Calculated properties

sulfur at the Σ3 (111) coherent twin boundary with a [1-10] tilt axis in fcc copper, number of solute atoms per unit GB area = 1.51 nm⁻² by RPBE (remark: the same calculation in r2SCAN missed its lab check; the solute's site lies off the boundary plane) => segregation energy from its most stable site in bulk Cu (negative if bound) (most stable site) -0.01 eV